Calculated properties

With DFT-r2SCAN, we obtain for CsNaSb(100) [I4/mmm] (10.9 Å film) a surface energy of 0.33 J/m2.
With r2SCAN+D3(BJ), we obtain for Y₂ZrAs₃(110) [I4/mmm] (8.4 Å film) a work function of 3.47 eV.
Calculations on Ag₇Cu₃(110) [P4mm] (6.0 Å film) with DFT-PBEsol (remark: doubtful) yield a density of states within about 0.2 eV of the Fermi level of 0.314 states/eV per atom.
Calculations on a tin-for-gallium substitution (Sn_{Ga}) in CaGaAlS₄ [C2/c] (1 in 6) with MACE-MPA-0 (machine-learned potential) yield a substitution energy of 1.26 eV.
Calculations on HfZrNb₂N₄(112̄0) [P3m1] (6.1 Å film) with DFT-r2SCAN yield a surface energy of 2.50 J/m2.
With TM, we obtain for K₂CaSn₂S₄(100) [C2/m] (19.5 Å film) an ionization potential of 4.07 eV.
With r2SCAN+D3(BJ), we obtain for a neutral lithium interstitial (Liᵢ) in Sr₂IrPdO₆ [P1̄] (30-atom cell, from the pure elements) (remark: doubtful: it includes the strain energy of another functional's geometry) a formation energy of -2.85 eV.
Calculations on a magnesium-for-titanium substitution (Mg_{Ti}) in TiPtPd [Pnma] (1 in 8) with PET-OMat-S (machine-learned potential) yield a substitution energy of 0.67 eV.
Calculations on Ti substituting for Ga in GaS [R-3m] (25% Ti) with HSE06+D3(BJ) yield a calculated gap between filled and empty levels of 0.000 eV.
Calculations on Pd₄Ag(101̄1) [R3̄m] (4.8 Å film) with r2SCAN+SOC yield a work function of 4.99 eV.
Calculations on Nb₂Au [P4/nmm] with PBEsol+DMFT yield a largest lasting moment of a d shell in the paramagnet of 0.140 μB, a largest instantaneous moment of a d shell of 1.771 μB and a mass enhancement of the quasiparticles of 1.115.
Calculations on Pd₂B(001) [Pnnm] (4.7 Å film) with PBEsol+DMFT yield a largest lasting moment of a d shell in the paramagnet of 0.000 μB, a largest instantaneous moment of a d shell of 0.839 μB and a mass enhancement of the quasiparticles of 1.023.
With DFT (LDA), we obtain for a lead-for-aluminum substitution (Pb_{Al}) in GaAl₂P₂As [I4̄m2] (5.56% Pb) a calculated widest gap near the Fermi level of 0.841 eV and a calculated gap between filled and empty levels of 0.000 eV.
Calculations on Zr substituting for Ga in Cr2GaC MAX phase [P63/mmc] (1 in 8) with AM05 (remark: doubtful: it includes the strain energy of another functional's geometry) yield a substitution energy of -0.05 eV.
Calculations on V₂HfMoO₈ [Cmm2] with DFT-r2SCAN (remark: doubtful: the run may have ended in a false, metastable or unconverged electronic or spin state) yield a density of states within about 0.4 eV of the Fermi level of 0.370 states/eV per atom, a spin polarisation near the Fermi level of 51.10 % and a largest spin moment on one atom of 1.405 μB.
Calculations on a freestanding sheet of Mg₂Ga₂S₂Se₃ [P3̄m1] (2 layers) with r2SCAN+rVV10 yield an electron affinity of 3.91 eV.
Calculations on the (001) surface of V2Rh3 [Immm] (20.6 Å film) with DFT-r2SCAN yield a density of states within about 0.2 eV of the Fermi level of 1.024 states/eV per atom.
With DFT-PBEsol, we obtain for In substituting for Si in MgSiO3 post-perovskite [Cmcm] (1 in 12) a substitution energy of 6.54 eV.
With mBEEF, we obtain for a manganese-for-nickel substitution (Mn_{Ni}) in CuNiO₂ [P6₃/mmc] (1 in 8) a density of states within about 0.4 eV of the Fermi level of 0.364 states/eV per atom, a spin polarisation near the Fermi level of 94.43 %, a net spin moment of the cell of 11 μB and a largest spin moment on one atom of 2.921 μB.
With AM05, we obtain for a neutral palladium-on-silver antisite defect (Pd_{Ag}) (13-fold site) in Pd₂Ag₇ [P6̄2m] (27-atom cell, Ag-rich) (remark: doubtful: it includes the strain energy of another functional's geometry) a formation energy of 0.00 eV.
With HSE06+D3(BJ), we obtain for a freestanding sheet of RhNbSe₂Te₂ [Pm] (1 layer) a calculated smallest direct gap of 0.668 eV.
With DFT-r2SCAN, we obtain for a bromine-for-fluorine substitution (Br_{F}) in elpasolite-type K₂LiFeF₆ (1 in 24) a net spin moment of the cell of 20 μB and a largest spin moment on one atom of 4.162 μB.
Calculations on a nitrogen-for-carbon substitution (N_{C}) in WC-type molybdenum monocarbide (1 in 18) with DFT-PBEsol yield a substitution energy of -1.42 eV.
Calculations on Sr₆TiO₈ [Fm3̄m] with DFT-HSE06 yield a volume of 16.8 Å³/atom.